When an isolated neutral K–Ag atom pair (lowest-energy electronic state found) is calculated with scalar-relativistic r2SCAN, the highest occupied orbital eigenvalue εH at 0.25 Å is -8.02 eV, the highest occupied orbital eigenvalue εH at 0.3 Å is -7.50 eV, the highest occupied orbital eigenvalue εH at 0.35 Å is -5.77 eV, the highest occupied orbital eigenvalue εH at 0.4 Å is -4.78 eV, the highest occupied orbital eigenvalue εH at 0.45 Å is -1.81 eV and the highest occupied orbital eigenvalue εH at 0.5 Å is -2.28 eV.

We ran scalar-relativistic r2SCAN on an isolated neutral Ne–V atom pair (lowest-energy electronic state found) and found that its highest occupied orbital eigenvalue εH at 1.5 Å is -2.47 eV, its highest occupied orbital eigenvalue εH at 1.6 Å is -2.44 eV, its highest occupied orbital eigenvalue εH at 1.8 Å is -2.50 eV, its highest occupied orbital eigenvalue εH at 2 Å is -2.60 eV, its highest occupied orbital eigenvalue εH at 2.2 Å is -2.67 eV and its highest occupied orbital eigenvalue εH at 2.4 Å is -2.72 eV.

When an isolated pair of neutral P and Sc atoms (lowest electronic state found) is calculated with scalar-relativistic r2SCAN, the highest occupied orbital eigenvalue εH at 0.15 Å is -5.29 eV, the highest occupied orbital eigenvalue εH at 0.2 Å is -4.80 eV, the highest occupied orbital eigenvalue εH at 0.25 Å is -3.72 eV, the highest occupied orbital eigenvalue εH at 0.3 Å is -3.49 eV, the highest occupied orbital eigenvalue εH at 0.35 Å is -2.52 eV and the highest occupied orbital eigenvalue εH at 0.4 Å is -2.76 eV.

We ran scalar-relativistic r2SCAN on an isolated neutral Pd–La atom pair (lowest-energy electronic state found) and found that its highest occupied orbital eigenvalue εH at 0.8 Å is -3.02 eV, its highest occupied orbital eigenvalue εH at 0.9 Å is -2.13 eV, its highest occupied orbital eigenvalue εH at 1 Å is -1.92 eV, its highest occupied orbital eigenvalue εH at 1.1 Å is -2.27 eV, its highest occupied orbital eigenvalue εH at 1.2 Å is -2.50 eV and its highest occupied orbital eigenvalue εH at 1.3 Å is -2.62 eV.

When an isolated neutral He–Hg atom pair (lowest-energy electronic state found) is calculated with scalar-relativistic r2SCAN, the highest occupied orbital eigenvalue εH at 0.1 Å is -4.07 eV, the highest occupied orbital eigenvalue εH at 0.125 Å is -4.04 eV, the highest occupied orbital eigenvalue εH at 0.15 Å is -4.01 eV, the highest occupied orbital eigenvalue εH at 0.2 Å is -3.98 eV, the highest occupied orbital eigenvalue εH at 0.25 Å is -3.95 eV and the highest occupied orbital eigenvalue εH at 0.3 Å is -3.88 eV.

When an isolated pair of neutral Sc and Ga atoms (lowest electronic state found) is calculated with scalar-relativistic r2SCAN, the highest occupied orbital eigenvalue εH at 0.5 Å is -3.75 eV, the highest occupied orbital eigenvalue εH at 0.6 Å is -3.37 eV, the highest occupied orbital eigenvalue εH at 0.7 Å is -3.82 eV, the highest occupied orbital eigenvalue εH at 0.8 Å is -3.72 eV, the highest occupied orbital eigenvalue εH at 0.9 Å is -3.30 eV and the highest occupied orbital eigenvalue εH at 1 Å is -2.82 eV.

We ran scalar-relativistic r2SCAN on an isolated neutral He–Pb atom pair (lowest-energy electronic state found) and found that its highest occupied orbital eigenvalue εH at 0.1 Å is -5.40 eV, its highest occupied orbital eigenvalue εH at 0.125 Å is -5.47 eV, its highest occupied orbital eigenvalue εH at 0.15 Å is -5.53 eV, its highest occupied orbital eigenvalue εH at 0.2 Å is -5.58 eV, its highest occupied orbital eigenvalue εH at 0.25 Å is -5.64 eV and its highest occupied orbital eigenvalue εH at 0.3 Å is -5.79 eV.

We ran scalar-relativistic r2SCAN on an isolated neutral Cu–Lu atom pair (lowest-energy electronic state found) and found that its highest occupied orbital eigenvalue εH at 0.8 Å is -4.26 eV, its highest occupied orbital eigenvalue εH at 0.9 Å is -4.26 eV, its highest occupied orbital eigenvalue εH at 1 Å is -4.10 eV, its highest occupied orbital eigenvalue εH at 1.1 Å is -3.96 eV, its highest occupied orbital eigenvalue εH at 1.2 Å is -3.82 eV and its highest occupied orbital eigenvalue εH at 1.3 Å is -3.68 eV.

We ran scalar-relativistic r2SCAN on an isolated neutral S–Cr atom pair (lowest-energy electronic state found) and found that its highest occupied orbital eigenvalue εH at 0.5 Å is -4.60 eV, its highest occupied orbital eigenvalue εH at 0.6 Å is -6.03 eV, its highest occupied orbital eigenvalue εH at 0.7 Å is -5.81 eV, its highest occupied orbital eigenvalue εH at 0.8 Å is -5.27 eV, its highest occupied orbital eigenvalue εH at 0.9 Å is -4.62 eV and its highest occupied orbital eigenvalue εH at 1 Å is -3.63 eV.

We ran scalar-relativistic r2SCAN on an isolated neutral Si–Hf atom pair (lowest-energy electronic state found) and found that its highest occupied orbital eigenvalue εH at 2 Å is -4.82 eV and its highest occupied orbital eigenvalue εH at 2.2 Å is -4.66 eV.

When an isolated neutral Se–Zr atom pair (lowest-energy electronic state found) is calculated with scalar-relativistic r2SCAN, the highest occupied orbital eigenvalue εH at 0.3 Å is -1.60 eV, the highest occupied orbital eigenvalue εH at 0.35 Å is -4.22 eV, the highest occupied orbital eigenvalue εH at 0.4 Å is -4.41 eV, the highest occupied orbital eigenvalue εH at 0.45 Å is -4.06 eV, the highest occupied orbital eigenvalue εH at 0.5 Å is -3.95 eV and the highest occupied orbital eigenvalue εH at 0.6 Å is -4.84 eV.

When an isolated neutral Kr–W atom pair (lowest-energy electronic state found) is calculated with scalar-relativistic r2SCAN, the highest occupied orbital eigenvalue εH at 0.8 Å is -4.54 eV, the highest occupied orbital eigenvalue εH at 0.9 Å is -4.53 eV, the highest occupied orbital eigenvalue εH at 1 Å is -4.48 eV, the highest occupied orbital eigenvalue εH at 1.1 Å is -4.38 eV, the highest occupied orbital eigenvalue εH at 1.2 Å is -4.24 eV and the highest occupied orbital eigenvalue εH at 1.3 Å is -3.48 eV.

We ran scalar-relativistic r2SCAN on an isolated pair of neutral Ni and Bi atoms (lowest electronic state found) and found that its highest occupied orbital eigenvalue εH at 0.8 Å is -6.24 eV, its highest occupied orbital eigenvalue εH at 0.9 Å is -6.37 eV, its highest occupied orbital eigenvalue εH at 1 Å is -5.65 eV, its highest occupied orbital eigenvalue εH at 1.1 Å is -4.88 eV, its highest occupied orbital eigenvalue εH at 1.2 Å is -4.48 eV and its highest occupied orbital eigenvalue εH at 1.3 Å is -4.91 eV.

We ran scalar-relativistic r2SCAN on an isolated neutral Ag–Pt atom pair (lowest-energy electronic state found) and found that its highest occupied orbital eigenvalue εH at 0.9 Å is -5.97 eV, its highest occupied orbital eigenvalue εH at 1 Å is -5.72 eV, its highest occupied orbital eigenvalue εH at 1.1 Å is -5.03 eV, its highest occupied orbital eigenvalue εH at 1.2 Å is -5.09 eV, its highest occupied orbital eigenvalue εH at 1.3 Å is -4.48 eV and its highest occupied orbital eigenvalue εH at 1.4 Å is -4.45 eV.

We ran scalar-relativistic r2SCAN on an isolated pair of neutral Ar and Os atoms (lowest electronic state found) and found that its highest occupied orbital eigenvalue εH at 1.3 Å is -5.11 eV, its highest occupied orbital eigenvalue εH at 1.4 Å is -4.53 eV, its highest occupied orbital eigenvalue εH at 1.5 Å is -4.11 eV, its highest occupied orbital eigenvalue εH at 1.6 Å is -4.16 eV, its highest occupied orbital eigenvalue εH at 1.8 Å is -4.21 eV and its highest occupied orbital eigenvalue εH at 2 Å is -4.56 eV.

We ran scalar-relativistic r2SCAN on an isolated neutral C–Sc atom pair (lowest-energy electronic state found) and found that its highest occupied orbital eigenvalue εH at 0.35 Å is -4.31 eV, its highest occupied orbital eigenvalue εH at 0.4 Å is -3.44 eV, its highest occupied orbital eigenvalue εH at 0.45 Å is -2.15 eV, its highest occupied orbital eigenvalue εH at 0.5 Å is -1.22 eV, its highest occupied orbital eigenvalue εH at 0.6 Å is -2.48 eV and its highest occupied orbital eigenvalue εH at 0.7 Å is -2.54 eV.

We ran scalar-relativistic r2SCAN on an isolated neutral C–Pt atom pair (lowest-energy electronic state found) and found that its highest occupied orbital eigenvalue εH at 0.2 Å is -5.73 eV, its highest occupied orbital eigenvalue εH at 0.25 Å is -5.68 eV, its highest occupied orbital eigenvalue εH at 0.3 Å is -5.34 eV, its highest occupied orbital eigenvalue εH at 0.35 Å is -4.95 eV, its highest occupied orbital eigenvalue εH at 0.4 Å is -4.74 eV and its highest occupied orbital eigenvalue εH at 0.45 Å is -4.63 eV.

We ran scalar-relativistic r2SCAN on an isolated neutral B–P atom pair (lowest-energy electronic state found) and found that its highest occupied orbital eigenvalue εH at 0.7 Å is -6.96 eV, its highest occupied orbital eigenvalue εH at 0.8 Å is -6.96 eV, its highest occupied orbital eigenvalue εH at 0.9 Å is -7.12 eV, its highest occupied orbital eigenvalue εH at 1 Å is -7.38 eV, its highest occupied orbital eigenvalue εH at 1.1 Å is -7.71 eV and its highest occupied orbital eigenvalue εH at 1.2 Å is -7.72 eV.

We ran scalar-relativistic r2SCAN on an isolated neutral He–Ag atom pair (lowest-energy electronic state found) and found that its highest occupied orbital eigenvalue εH at 0.3 Å is -3.32 eV, its highest occupied orbital eigenvalue εH at 0.35 Å is -3.37 eV, its highest occupied orbital eigenvalue εH at 0.4 Å is -3.41 eV, its highest occupied orbital eigenvalue εH at 0.45 Å is -3.44 eV, its highest occupied orbital eigenvalue εH at 0.5 Å is -3.46 eV and its highest occupied orbital eigenvalue εH at 0.6 Å is -3.52 eV.

We ran scalar-relativistic r2SCAN on an isolated neutral Ar–Mn atom pair (lowest-energy electronic state found) and found that its highest occupied orbital eigenvalue εH at 1.1 Å is -4.59 eV, its highest occupied orbital eigenvalue εH at 1.2 Å is -3.74 eV, its highest occupied orbital eigenvalue εH at 1.3 Å is -3.17 eV, its highest occupied orbital eigenvalue εH at 1.4 Å is -2.77 eV, its highest occupied orbital eigenvalue εH at 1.5 Å is -2.49 eV and its highest occupied orbital eigenvalue εH at 1.6 Å is -3.49 eV.

When an isolated neutral Ag–Hg atom pair (lowest-energy electronic state found) is calculated with scalar-relativistic r2SCAN, the highest occupied orbital eigenvalue εH at 1.5 Å is -3.69 eV, the highest occupied orbital eigenvalue εH at 1.6 Å is -3.84 eV, the highest occupied orbital eigenvalue εH at 1.8 Å is -4.03 eV, the highest occupied orbital eigenvalue εH at 2 Å is -4.17 eV, the highest occupied orbital eigenvalue εH at 2.2 Å is -4.27 eV and the highest occupied orbital eigenvalue εH at 2.4 Å is -4.36 eV.

When an isolated pair of neutral Ar and Nb atoms (lowest electronic state found) is calculated with scalar-relativistic r2SCAN, the highest occupied orbital eigenvalue εH at 2 Å is -3.20 eV, the highest occupied orbital eigenvalue εH at 2.2 Å is -3.19 eV, the highest occupied orbital eigenvalue εH at 2.4 Å is -3.24 eV, the highest occupied orbital eigenvalue εH at 2.6 Å is -3.32 eV and the highest occupied orbital eigenvalue εH at 2.8 Å is -3.40 eV.

When an isolated neutral Nb–Au atom pair (lowest-energy electronic state found) is calculated with scalar-relativistic r2SCAN, the highest occupied orbital eigenvalue εH at 1.4 Å is -3.97 eV, the highest occupied orbital eigenvalue εH at 1.5 Å is -3.73 eV, the highest occupied orbital eigenvalue εH at 1.6 Å is -3.55 eV, the highest occupied orbital eigenvalue εH at 1.8 Å is -3.57 eV, the highest occupied orbital eigenvalue εH at 2 Å is -3.78 eV and the highest occupied orbital eigenvalue εH at 2.2 Å is -4.02 eV.

We ran scalar-relativistic r2SCAN on an isolated pair of neutral Hf and Ta atoms (lowest electronic state found) and found that its highest occupied orbital eigenvalue εH at 0.4 Å is -2.57 eV, its highest occupied orbital eigenvalue εH at 0.45 Å is -3.58 eV, its highest occupied orbital eigenvalue εH at 0.5 Å is -1.91 eV, its highest occupied orbital eigenvalue εH at 0.6 Å is -5.27 eV, its highest occupied orbital eigenvalue εH at 0.7 Å is -5.63 eV and its highest occupied orbital eigenvalue εH at 0.8 Å is -5.74 eV.

When an isolated neutral O–I atom pair (lowest-energy electronic state found) is calculated with scalar-relativistic r2SCAN, the highest occupied orbital eigenvalue εH at 0.5 Å is -3.51 eV, the highest occupied orbital eigenvalue εH at 0.6 Å is -3.18 eV, the highest occupied orbital eigenvalue εH at 0.7 Å is -2.87 eV, the highest occupied orbital eigenvalue εH at 0.8 Å is -4.51 eV, the highest occupied orbital eigenvalue εH at 0.9 Å is -4.79 eV and the highest occupied orbital eigenvalue εH at 1 Å is -4.50 eV.

When an isolated pair of neutral N and La atoms (lowest electronic state found) is calculated with scalar-relativistic r2SCAN, the highest occupied orbital eigenvalue εH at 1.1 Å is -2.73 eV, the highest occupied orbital eigenvalue εH at 1.2 Å is -3.10 eV, the highest occupied orbital eigenvalue εH at 1.3 Å is -3.41 eV, the highest occupied orbital eigenvalue εH at 1.4 Å is -3.58 eV and the highest occupied orbital eigenvalue εH at 1.5 Å is -3.63 eV.

When an isolated neutral Ne–W atom pair (lowest-energy electronic state found) is calculated with scalar-relativistic r2SCAN, the highest occupied orbital eigenvalue εH at 2 Å is -3.13 eV, the highest occupied orbital eigenvalue εH at 2.2 Å is -3.51 eV, the highest occupied orbital eigenvalue εH at 2.4 Å is -3.79 eV, the highest occupied orbital eigenvalue εH at 2.6 Å is -3.98 eV, the highest occupied orbital eigenvalue εH at 2.8 Å is -4.10 eV and the highest occupied orbital eigenvalue εH at 3 Å is -4.18 eV.

When an isolated neutral H–Hg atom pair (lowest-energy electronic state found) is calculated with scalar-relativistic r2SCAN, the highest occupied orbital eigenvalue εH at 0.3 Å is -3.03 eV, the highest occupied orbital eigenvalue εH at 0.35 Å is -3.06 eV, the highest occupied orbital eigenvalue εH at 0.4 Å is -3.10 eV, the highest occupied orbital eigenvalue εH at 0.45 Å is -3.12 eV, the highest occupied orbital eigenvalue εH at 0.5 Å is -3.14 eV and the highest occupied orbital eigenvalue εH at 0.6 Å is -3.18 eV.

When an isolated neutral S–Ga atom pair (lowest-energy electronic state found) is calculated with scalar-relativistic r2SCAN, the highest occupied orbital eigenvalue εH at 1.1 Å is -4.34 eV, the highest occupied orbital eigenvalue εH at 1.2 Å is -4.77 eV, the highest occupied orbital eigenvalue εH at 1.3 Å is -5.20 eV, the highest occupied orbital eigenvalue εH at 1.4 Å is -5.58 eV, the highest occupied orbital eigenvalue εH at 1.5 Å is -5.91 eV and the highest occupied orbital eigenvalue εH at 1.6 Å is -6.18 eV.

When an isolated neutral Fe–Cs atom pair (lowest-energy electronic state found) is calculated with scalar-relativistic r2SCAN, the highest occupied orbital eigenvalue εH at 0.7 Å is -2.32 eV, the highest occupied orbital eigenvalue εH at 0.8 Å is -3.86 eV, the highest occupied orbital eigenvalue εH at 0.9 Å is -3.68 eV, the highest occupied orbital eigenvalue εH at 1 Å is -3.87 eV, the highest occupied orbital eigenvalue εH at 1.1 Å is -4.73 eV and the highest occupied orbital eigenvalue εH at 1.2 Å is -5.06 eV.

We ran scalar-relativistic r2SCAN on an isolated neutral Zr–Ag atom pair (lowest-energy electronic state found) and found that its highest occupied orbital eigenvalue εH at 2.2 Å is -3.60 eV and its highest occupied orbital eigenvalue εH at 2.4 Å is -3.63 eV.

We ran scalar-relativistic r2SCAN on an isolated neutral I–W atom pair (lowest-energy electronic state found) and found that its highest occupied orbital eigenvalue εH at 1.5 Å is -3.75 eV, its highest occupied orbital eigenvalue εH at 1.6 Å is -3.89 eV, its highest occupied orbital eigenvalue εH at 1.8 Å is -4.05 eV, its highest occupied orbital eigenvalue εH at 2 Å is -4.17 eV, its highest occupied orbital eigenvalue εH at 2.2 Å is -4.42 eV and its highest occupied orbital eigenvalue εH at 2.4 Å is -4.73 eV.